At the r2SCAN+rVV10 level, La₄Bi₃Te (space group I4/mmm) shows a shear modulus G of 31.2 GPa, an E-modulus of 78.8 GPa, a Poisson ratio of 0.26, a theoretical density of 7.62 g/cm3, a bulk modulus −V(∂P/∂V) of 55.5 GPa and a universal elastic anisotropy index of 2.0.

At the r²SCAN level, Ti₂NiPtAl₂ (space group P6̄m2) shows a shear modulus G of 59.2 GPa, an E-modulus of 158 GPa, a Poisson ratio of 0.33, a theoretical density of 7.62 g/cm3, a bulk modulus −V(∂P/∂V) of 154 GPa and a universal elastic anisotropy index of 0.64.